Q: What does PBEsol give for MgSiO3 (R-3c) (remark: doubtful)?
A: The harmonic average of the effective mass of holes over crystal directions is 3.018 m0.